We ran DFT-r2SCAN on BaSr7Ti8O24 (space group Pm-3m) and found that its depth of the self-trapped hole's level is 0.93 eV and its hole self-trapping energy is 0.20 eV.

We ran r2SCAN+U+rVV10 on popovite (Cu5O2(AsO4)2) and found that its calculated least direct gap is 1.76 eV.

We ran derived from HSE06, and from the study of doping limits (r2SCAN, against HSE06's band edges) on orthorhombic CaLu2S4 (space group Pnma) and found that its span between the two doping limits is 2.31 eV.

We ran DFT-r2SCAN on orthorhombic Sc3ZrN4 (space group Cmmm) and found that its surface energy of the lowest termination of the easiest face at the N-rich limit is 1.43 J/m².

When CoMoC2O4N2H8 (space group P21/c) is calculated with r2SCAN+rVV10, the density is 2.82 g/cm³, the energy above competing phases is 78 meV/atom and the cohesive energy is 4.46 eV/atom.

When orthorhombic Sc7Ni2Te2 (space group Imm2) is calculated with r2SCAN+rVV10 (remark: the magnetic order is undecided), the largest atomic moment is 0.09 μB, the magnetisation is 0.03 T, the size of the spin polarisation at Fermi level is 8 % and the lead of parallel spins over the best other order is 1 meV per magnetic atom.

When monoclinic Ga5As3Te3 (space group Pc) is calculated with the study of doping limits (r2SCAN+rVV10, against HSE06's band edges), the p-type doping limit above the valence-band top is -0.38 eV, the n-type doping limit below the conduction-band bottom is 0.08 eV and the higher doping limit is 0.08 eV.

We ran DFT-r2SCAN on orthorhombic Pr3Co2Sn7 (space group Cmmm) and found that its shear modulus is 39 GPa and its Young's modulus is 101 GPa.

We ran DFT-r2SCAN on Ag16Cu8MoP7Se32 (space group P1) and found that its volume is 23.0 Å³ per atom.

We ran r2SCAN, against HSE06's band edges on a Co-for-Ga substitution in monoclinic CaGa2O4 (space group P21/c) and found that its defect's donor level, below the conduction-band bottom is 3.03 eV, its defect's acceptor level, above the valence-band top is 3.37 eV and its defect's deepest level, from the nearer band edge is 1.85 eV.

We ran HSE06 with spin-orbit coupling where it matters, at 300 K on orthorhombic ordered In0.5Ga0.5N (space group Pmc21) and found that its density-of-states mass of the electrons in HSE06 is 0.14 mₑ.

When BaSrLaBiO6 (space group P-1) is calculated with DFT-HSE06, the volume is 16.4 Å³ per atom.

We ran DD-RSH-CAM with spin-orbit coupling on orthorhombic CdZn2S3 (space group Cmc21) and found that its calculated excess of the least direct gap over the band gap by DD-RSH-CAM is 0.00 eV.

We ran DFT-r2SCAN on rhombohedral Sc3MgCu4 (space group R-3m) and found that its density is 5.19 g/cm³, its energy above competing phases is 8 meV/atom, its cohesive energy is 3.90 eV/atom and its states at Fermi level is 0.53 per eV per atom.

When monoclinic Na2UTe2O10 (space group C2/m) is calculated with DFT-HSE06, the calculated least direct gap is 4.04 eV.

We ran r2SCAN, without spin-orbit coupling, over all directions on orthorhombic ZnGeN2 (space group Pna21) and found that its mean electron mass is 0.21 electron masses.